Simulation summary

Formula & Symmetry & Functional & Energy spacing of the two uppermost valence bands [eV] \\
\hline
In$_{3}$Dy$_{2}$NdSe$_{6}$ & C2/m & r2SCAN+rVV10 & 1.59 \\